Computed values

Cl6 Sn1 Tl2 [Fm-3m, cubic], holes / HSE06 + SOC / Seebeck coefficient at 300 K (doping 1e+18 per cm³): 605 μV/K / Seebeck coefficient at 300 K (doping 1e+19 per cm³): 408 μV/K / Seebeck coefficient at 300 K (doping 1e+20 per cm³): 217 μV/K / Seebeck coefficient at 300 K (doping 1e+21 per cm³): 70 μV/K
O4 Pd2 Sr1 [I41/a, tetragonal] / r²SCAN / Curie temperature: 280 K
Au2 Pd3 Zr2 [C2/m, monoclinic], Au-197 Moessbauer spectrometry / r²SCAN / quadrupole splitting (Au): 0.68 mm/s / field gradient Vzz (Au): 5.62 ×10²¹ V/m² / field gradient's asymmetry (Au): 0.93
CrPt12Sn3 [P4/mmm] / r2SCAN + SOC / magnetic anisotropy constant: 2.10 MJ/m³
NdTe(100)/BP(100) interface / r2SCAN+rVV10 / shortest distance across: 2.41 Å
As1 Br3 Ca3 [Pm-3m, cubic] / r2SCAN + SOC / undoped Seebeck coefficient with scattering by density of states (900 K): 104 μV/K
Rh1 Sn1 Sr4 [C2/c, monoclinic] / r²SCAN / energy above hull: 50 meV/atom / states at Fermi level: 0.32 per eV per atom / unenhanced Sommerfeld coefficient: 4.56 mJ/(mol K²)
C2 Ir1 U2 [I4/mmm, tetragonal], Ir-193 Moessbauer spectrometry / r²SCAN / quadrupole splitting (Ir): -8.49 mm/s / field gradient Vzz (Ir): -55.1 ×10²¹ V/m² / field gradient's asymmetry (Ir): 0.00
Na3DyBi2S6 [C2/m] / HSE06 (remark: 4f levels left out) / computed band gap with spin-orbit coupling: 2.13 eV / computed least direct gap with spin-orbit coupling: 2.32 eV
Ge1 La1 Pt3 [P4mm, tetragonal] / r²SCAN / field gradient Vzz (La): 2.50 ×10²¹ V/m² / quadrupole coupling size (La): 12.5 MHz / highest NQR line (La): 2.67 MHz
Ag3 Ir1 O8 Pd3 [C2/m, monoclinic], Ir-193 Moessbauer spectrometry / r²SCAN / quadrupole splitting (Ir): -3.04 mm/s / field gradient Vzz (Ir): -17.7 ×10²¹ V/m² / field gradient's asymmetry (Ir): 0.84
amorphous Sb39As22Te39 / r2SCAN with HSE06's shift (remark: a learned potential made the glass; this method failed a lab check: Tauc gap, between like materials) / computed Tauc gap: 0.513 eV
Br6 Ga2 In1 Ti1 [P-1, triclinic] / r2SCAN+U+rVV10 shifted to the HSE06 gap / direct absorption at 589 nm: 14 per μm / efficiency of an ideal solar cell 0.5 μm thick by direct absorption: 23.7 %
In2 Ir1 La1 Te1 [P4/mmm, tetragonal] / r2SCAN+rVV10 / field gradient Vzz (La): -0.41 ×10²¹ V/m² / quadrupole coupling size (La): 2.03 MHz / highest NQR line (La): 0.435 MHz / field gradient Vzz (Ir): 78.3 ×10²¹ V/m² / field gradient's asymmetry (Ir): 0.00
Cu2CdSiSe3S [Cm] / GW (G₀W₀@r2SCAN) / computed least direct gap: 1.72 eV / computed band gap with spin-orbit coupling: 1.70 eV / computed least direct gap with spin-orbit coupling: 1.70 eV
Ag1 Ga1 Te3 Zn1 [Cm, monoclinic] / r2SCAN+rVV10 / rms displacement at 298 K (Ga, a): 0.116 Å / rms displacement at 298 K (Ga, b): 0.123 Å / rms displacement at 298 K (Ga, c): 0.124 Å / rms displacement at 298 K (Te, a): 0.116 Å / rms displacement at 298 K (Te, b): 0.126 Å / rms displacement at 298 K (Te, c): 0.119 Å
Mg4 Nb2 O9 [P-3c1, trigonal] / r2SCAN with HSE06 band edges (remark: only lower bounds) / p type limit above valence band: 1.89 eV / n type limit below conduction band: 0.37 eV
Al10 Ca1 Ir2 [Cmcm, orthorhombic] / r²SCAN / field gradient Vzz (Ir): 5.27 ×10²¹ V/m² / field gradient's asymmetry (Ir): 0.33
Ge1 Pd1 S3 [C2/m, monoclinic] / r2SCAN + SOC (remark: The undoped crystal's own electrons and holes change the coefficient by 10 μV/K or more up to 10¹⁸ per cm³ at 900 K, and the second set's often at heavier doping and lower temperature too. Those values hang on the gap, and on giving electrons and holes the same relaxation time. r2SCAN usually makes a gap too narrow. HSE06 gives these bands a gap of 2.22 eV) / undoped Seebeck coefficient (best conducting, 600 K): -881 μV/K / undoped Seebeck coefficient (second, 600 K): -618 μV/K
Au2 Ru1 Y5 [Pbam, orthorhombic] / r²SCAN / field gradient Vzz (Au): -24.9 ×10²¹ V/m² / field gradient's asymmetry (Au): 0.45
Li4 O5 Se1 [C2/c, monoclinic], point defect O_i / r2SCAN with HSE06 band edges (remark: further charges may be stable) / zero phonon line (hole capture at charge -2): 2.95 eV
Al4 Au4 Pd3 [Immm, orthorhombic], Au-197 Moessbauer spectrometry / r²SCAN / quadrupole splitting (Au): -2.09 mm/s / field gradient Vzz (Au): -18.8 ×10²¹ V/m² / field gradient's asymmetry (Au): 0.53
melt-quenched amorphous Ti65P18Al17 / r²SCAN (remark: a learned potential made the glass; the density missed its lab check) / mean coordination by solid-angle shells: 11.833 / mean bond length by solid-angle shells: 2.829 Å
Bi1 Mn2 O6 P1 [Pnma, orthorhombic], at 300 K / r2SCAN+U / median lifetime (heat carriers along the best direction): 1.9 ps
Rh3 Ti5 [P4/mmm, tetragonal] / r²SCAN / electrons outside the atoms per formula unit: 0.41
As2 Ca1 Cu1 Pd1 [I-4m2, tetragonal] / r²SCAN / daylight through a 10 nm film: 38 %
Ba8 N2 S1 [C2/m, monoclinic] / r2SCAN+rVV10 / net magnetic moment: 0.00 μB per atom
Ca4 O19 Ru6 [I23, cubic] / r²SCAN / rms displacement along one axis at 0 K (Ca): 0.055 Å / rms displacement along one axis at 0 K (Ru): 0.032 Å / rms displacement along one axis at 0 K (O): 0.057 Å
Ce1 Na3 Sb2 Te6 [C2/m, monoclinic] / r2SCAN+rVV10 / mean Bader basin volume (Na): 10.3 Å³ / mean Bader basin volume (Ce): 22.9 Å³ / mean Bader basin volume (Sb): 25.0 Å³ / mean Bader basin volume (Te): 46.7 Å³
I2 Zr1 [Pmn21, orthorhombic] / HSE06 + SOC / undoped Seebeck coefficient (c, 300 K): 1216 μV/K
Ag1 Au1 Cl6 Fr2 [I4/mmm, tetragonal] / r2SCAN+rVV10 shifted to the HSE06 gap / refractive index at 589 nm: 1.92
Ca5 Pd2 Sn1 [I4/mcm, tetragonal] / r²SCAN / field gradient Vzz (Pd): -7.21 ×10²¹ V/m² / field gradient's asymmetry (Pd): 0.04 / quadrupole coupling size (Pd): 115 MHz / highest NQR line (Pd): 34.5 MHz / field gradient Vzz (Sn): 1.91 ×10²¹ V/m² / field gradient's asymmetry (Sn): 0.00